Computed values

| Crystal | Space group | Method | Result | experiment |
|---|---|---|---|---|
| silver hexacyanocobaltate(III)-II | - | DFT (r2SCAN) | average volume per atom 16.6 Å3/atom | - |
| Ce2CdN2Se2 | P42/nmc | hybrid DFT (HSE06) | calculated minimum direct band gap 1.92 eV | - |
| monoclinic Fe3 Na7 O10 | C2 | r2SCAN+U | average volume per atom 11.0 Å3/atom | - |
| rhombohedral B1 Cl1 O3 Si1 | R-3 | optB86b-vdW | mass density 2.02 g/cm3 | - |
| tetragonal B1 Pt7 Rh1 | I4mm | DFT (r2SCAN) | formation energy per atom -0.04 eV atom⁻¹ | - |
| cubic Os3 Ta1 | Pm-3m | DFT (r2SCAN) | K_0 358 GPa | - |
| M-yttrium tantalate | - | DFT-PBE | magnetic moment per atom 0.00 μB/atom | - |
| trigonal Bi2 Hf2 S7 | P-3m1 | hybrid DFT (HSE06) | calculated band-gap energy 1.35 eV | - |
| monoclinic Ca1 Ga1 N2 Na1 | P2/m | r2SCAN+rVV10 | mass density 4.03 g/cm3; energy relative to the most stable decomposition products 93 meV/atom; crystal binding energy relative to isolated atoms 3.81 eV atom⁻¹ | - |
| orthorhombic KMnCl3 (potassium manganese chloride) | Pnma | r2SCAN+U | maximal altermagnetic spin-splitting energy 0.07 eV; average altermagnetic spin splitting 0.006 eV; stabilization energy of the best altermagnetic state over the best non-altermagnetic state 4.5 meV per magnetic atom | - |
| Ba3Yb2O5Br | P4/mmm | r2SCAN+rVV10 | calculated band-gap energy 0.00 eV | - |
| tetragonal Ca4 Cr1 Fe3 O8 | P-42m | DFT (r2SCAN) | formation energy per atom -2.35 eV atom⁻¹ | - |
| Sb6O13 | Cm | DFT (r2SCAN) | mass density 5.56 g/cm3; energy relative to the most stable decomposition products 31 meV/atom; crystal binding energy relative to isolated atoms 4.18 eV atom⁻¹ | - |
| Li7N2F | R3m | hybrid DFT (HSE06) | magnetic moment per atom 0.00 μB/atom | - |
| monoclinic Lu1 Na5 O4 | C2 | DFT (r2SCAN) | formation energy per atom -1.96 eV atom⁻¹ | - |
| LiCdTl | I4mm | DFT (r2SCAN) | formation energy per atom -0.13 eV atom⁻¹ | - |
| hexagonal C1 Sn3 Ti2 Zr3 | P63/mcm | DFT (r2SCAN) | magnetic moment per atom 0.00 μB/atom | - |
| orthorhombic CaGdAlO4 (calcium gadolinium aluminate) | Cmc21 | DFT-PBE | average volume per atom 11.7 Å3/atom | - |
| claudetite I (arsenic(III) oxide) | - | DD-r2SCANH with spin-orbit coupling | calculated band-gap energy 6.09 eV | band gap 4.0 eV (monoclinic) |
| monoclinic TeI2 (tellurium diiodide) | C2/m | r2SCAN+rVV10 | average volume per atom 39.7 Å3/atom | - |
| tetragonal MoB (molybdenum monoboride) | I41/amd | DFT-PBE | shear elastic modulus 203.3 GPa; Young's modulus 501 GPa | Young's modulus 345 GPa (α, 298 K) |
| orthorhombic Eu1 Mg2 Pd1 | Cmcm | DFT (r2SCAN) | magnetic moment per atom 0.00 μB/atom | - |
| monoclinic Cs2 Hg3 I8 | Cm | hybrid DFT (HSE06) | calculated minimum direct band gap 2.61 eV | - |
| tetragonal Li3 Na3 O1 S2 | I-4m2 | r2SCANh | calculated band-gap energy 3.65 eV | - |
| K2NiRuO6 | Fm-3m | r2SCAN+rVV10 | calculated minimum direct band gap 0.51 eV | - |
| cubic Ba2 Br1 P1 | Fd-3m | r2SCAN+rVV10 | formation energy per atom -1.85 eV atom⁻¹ | - |
| monoclinic Ba2SiO4 (barium orthosilicate) | P21/m | DFT-PBE | magnetic moment per atom 0.00 μB/atom | - |
| orthorhombic Na3 Nb5 O10 | Amm2 | DFT (r2SCAN) | formation energy per atom -2.55 eV atom⁻¹ | - |
| stannite copper zinc silicon selenide | - | HSE06+D3 | formation energy per atom -0.51 eV atom⁻¹ | - |
| rhombohedral Ba2 Ce1 O6 W1 | R-3 | r2SCAN+U | mass density 7.31 g/cm3; energy relative to the most stable decomposition products 22 meV/atom | - |
| IrPTe | P213 | DFT (r2SCAN) | average volume per atom 18.6 Å3/atom | - |
| UIrGe2 | Immm | DFT-PBE | average volume per atom 19.2 Å3/atom | - |